DFT-PBEsol run on Cu [Fm-3m, no. 225], adsorbed atomic B on the (111) surface, unreconstructed, with the B step (close-packed, with a triangular microfacet), on the vicinal (332) surface with terraces 11.7 Å wide, one B per 7.6 Å of step, with B in the terrace's middle, in an hcp hollow, bonded to 3 Cu of the terrace (remark: not checked against measurements) finished: ΔE vs. lowest-energy terrace site = 0.03 eV